Simulation summary

* PdAcBr (P-3m1): r2SCAN+rVV10 shifted to the HSE06 gap refractive index at long wavelengths 4.02, electronic permittivity 16.1, refractive index at 589 nm 2.48, birefringence at long wavelengths 1.577, birefringence at 589 nm 0.070, onset of direct absorption at 1 per μm 0.81 eV
* Gd<sub>2</sub>H<sub>2</sub>Br<sub>3</sub>Cl (P3m1): r2SCAN+rVV10 shifted to the HSE06 gap refractive index at long wavelengths 2.01, electronic permittivity 4.02, refractive index at 589 nm 2.05, birefringence at long wavelengths 0.077, birefringence at 589 nm 0.086, Abbe number 32
* YAG (Y3Al5O12) (Ia-3d): r2SCAN shifted to the HSE06 gap refractive index at long wavelengths 1.79, electronic permittivity 3.21, refractive index at 589 nm 1.81, Abbe number 64, onset of direct absorption at 1 per μm 6.82 eV, calculated onset above band gap 0.56 eV; vs observed: refractive index = 1.83 (garnet, at 1060 nm), electronic permittivity = 3.5 (garnet)
* C<sub>6</sub>H<sub>9</sub>NO<sub>7</sub>S (P-1): r2SCAN+rVV10 shifted to the HSE06 gap refractive index at long wavelengths 1.68, electronic permittivity 2.83, refractive index at 589 nm 1.72, birefringence at long wavelengths 0.297, birefringence at 589 nm 0.344, Abbe number 22
* gadolinium oxytelluride (I4/mmm): r2SCAN shifted to the HSE06 gap refractive index at long wavelengths 2.56, electronic permittivity 6.54, refractive index at 589 nm 2.77, birefringence at long wavelengths 0.219, birefringence at 589 nm 0.333, onset of direct absorption at 1 per μm 2.75 eV
* BiCdS2Br (C2/m): r2SCAN shifted to the HSE06 gap + spin-orbit coupling refractive index at long wavelengths 2.81, electronic permittivity 7.87, refractive index at 589 nm 3.20, birefringence at long wavelengths 0.324, birefringence at 589 nm 0.549, onset of direct absorption at 1 per μm 2.42 eV
* C<sub>15</sub>H<sub>22</sub>O<sub>2</sub> (P2<sub>1</sub>): r2SCAN+rVV10 shifted to the HSE06 gap refractive index at long wavelengths 1.64, electronic permittivity 2.68, refractive index at 589 nm 1.66, birefringence at long wavelengths 0.103, birefringence at 589 nm 0.112, Abbe number 42
* La3AgSiTe7 (P63): r2SCAN+rVV10 shifted to the HSE06 gap refractive index at long wavelengths 3.09, electronic permittivity 9.52, refractive index at 589 nm 3.73, birefringence at long wavelengths 0.064, birefringence at 589 nm 0.125, onset of direct absorption at 1 per μm 2.00 eV
* BeZnSe<sub>2</sub> (Cm): r2SCAN shifted to the HSE06 gap refractive index at long wavelengths 2.40, electronic permittivity 5.77, refractive index at 589 nm 2.51, birefringence at long wavelengths 0.039, birefringence at 589 nm 0.045, Abbe number 19
* Ba2CePaO6 (Fm-3m): r2SCAN shifted to the HSE06 gap refractive index at long wavelengths 2.03, electronic permittivity 4.13, refractive index at 589 nm 2.52, onset of direct absorption at 1 per μm 2.35 eV, calculated onset above band gap 0.00 eV, onset of direct absorption at 10 per μm 2.35 eV
* K<sub>8</sub>H<sub>3</sub>Br<sub>4</sub>Cl (R-3m): r2SCAN+rVV10 shifted to the HSE06 gap refractive index at long wavelengths 1.60, electronic permittivity 2.56, refractive index at 589 nm 1.63, birefringence at long wavelengths 0.005, birefringence at 589 nm 0.004, Abbe number 29
* PuUCl<sub>6</sub> (R-3): r2SCAN+U shifted to the HSE06 gap refractive index at long wavelengths 1.89, electronic permittivity 3.58, refractive index at 589 nm 1.53, birefringence at long wavelengths 0.078, birefringence at 589 nm 0.229, onset of direct absorption at 1 per μm 1.70 eV